Simulation summary

Q: What does RPBE give for threefold-coordinated Si atom bonded to two Si and one O, close to the HfO₂/Si(001) interface (0.4 Å into the Si from interface 1, the upper (001) face of Si against HfO2, total charge 0, reaction: Si-H + H2O → Si-OH + H2) (remark: one path at one site in one model; more than one step, with one saddle converged; not checked against measurements)?
A: The transition state (TS) energy with the non-interacting neutral passivated defect and H₂O gas molecule as the reference is 2.15 eV.